First-principles data

Compound  System  Method  Remark  Electron energy at the peak of the ionization cross section [eV]
gaseous Sb(iPr)Cl2  name: dichloro(isopropyl)antimony  binary-encounter-Bethe (BEB) theory on G0W0 levels//ωB97X-D3(BJ)  not checked against measurements  66
gaseous ICl3  name: iodine trichloride  binary-encounter-Bethe (BEB) theory on G0W0 levels//ωB97X-D3(BJ)  not checked against measurements  64
gaseous AlMe2(O2CH)  name: (formato)dimethylaluminium  binary-encounter-Bethe (BEB) theory on G0W0 levels//ωB97X-D3(BJ)  not checked against measurements  77
gaseous Mg(vinyl)2  name: divinylmagnesium  binary-encounter-Bethe (BEB) theory on G0W0 levels//ωB97X-D3(BJ)  not checked against measurements  64
gaseous InMe3(OH2)  name: aquatrimethylindium  binary-encounter-Bethe (BEB) theory on G0W0 levels//ωB97X-D3(BJ)  not checked against measurements  74
gaseous MgCp(OtBu)  name: (tert-butoxo)(cyclopentadienyl)magnesium  binary-encounter-Bethe (BEB) theory on Hartree-Fock orbitals with an ωB97M-V threshold  not checked against measurements  74
gaseous SnMe3(NEt2)  name: (diethylamido)trimethyltin  binary-encounter-Bethe (BEB) theory on G0W0 levels//ωB97X-D3(BJ)  not checked against measurements  70
gaseous InMe(acac)  name: (acetylacetonato)(methyl)indium  binary-encounter-Bethe (BEB) theory on G0W0 levels//ωB97X-D3(BJ)  not checked against measurements  78
gaseous C5F10O  name: perfluoro(3-methyl-2-butanone)  binary-encounter-Bethe (BEB) theory on G0W0 levels//ωB97X-D3(BJ)  not checked against measurements  118
gaseous PCl2(hmds)  name: (bis(trimethylsilyl)amino)dichlorophosphine  binary-encounter-Bethe (BEB) theory on G0W0 levels//ωB97X-D3(BJ)  not checked against measurements  68
gaseous SbBr  name: antimony monobromide  binary-encounter-Bethe (BEB) theory on G0W0 levels//ωB97X-D3(BJ)  not checked against measurements  52
gaseous CCl2Br2  name: dibromodichloromethane  binary-encounter-Bethe (BEB) theory on G0W0 levels//ωB97X-D3(BJ)  not checked against measurements  66